Computed values

r²SCAN+rVV10 gives a C atom (bonded to 2 H and 2 C; the higher in binding energy of 2 such) of intact adsorbed BuSH on dried amorphous SiO2, with strained, exposed Si and 1.4 free OH per nm² (coverage 0.69 per nm²) (remark: one small patch, and a learned potential made the glass; the surface is metastable, as it has a lower form) a C-H bond distance of 1.10 angstrom, a shortest C–C bond of 1.52 angstrom, a maximum C–C bond length of 1.53 angstrom and a perpendicular height above the outermost heavy atom of the adsorbate-free substrate of 0.2 angstrom.